tetragonal Cs1 Mn2 P1 Se1 (I4mm) was studied in r2SCAN+rVV10, where its magnetic moment equals 0.00 μB/atom.

Within GGA-PBE, hexagonal lithium strontium magnesium nitride (LiSr2Mg2N3) (P63/mmc) is found to have a magnetic moment of 0.00 μB/atom.

Within r²SCAN, cubic intermetallic Li2NiPb (F-43m) is found to have a magnetic moment of 0.00 μB/atom.

Within r²SCAN, tetragonal lithium chromium tantalum oxide (LiCrTaO6) (P-421m) is found to have a magnetic moment of 0.00 μB/atom.

Within r²SCAN, tetragonal lanthanum nickel silicide (LaNiSi3) (I4mm) is found to have a magnetic moment of 0.00 μB/atom.

orthorhombic C2H6O2S (Cmcm) was studied in r2SCAN+D4, where its magnetic moment equals 0.00 μB/atom.

Within r²SCAN, cubic potassium copper zinc fluoride (KCuZnF6) (F-43m) is found to have a magnetic moment of 0.00 μB/atom.

Within r²SCAN, tetragonal strontium lead iodide (SrPbI) (P4/nmm) is found to have a magnetic moment of 0.00 μB/atom.

tetragonal potassium bismuth copper oxide (KBiCu2O4) (P4/mmm) was studied in r2SCAN+rVV10, where its magnetic moment equals 0.00 μB/atom.

YMnPO (P4/nmm) was studied in r2SCAN+rVV10, where its magnetic moment equals 0.00 μB/atom.

tetragonal Mg2 Po1 Te1 (I-42d) was studied in r2SCAN+rVV10, where its magnetic moment equals 0.00 μB/atom.

tetragonal intermetallic Sc4ZnGa (P4mm) was studied in r²SCAN, where its magnetic moment equals 0.35 μB/atom.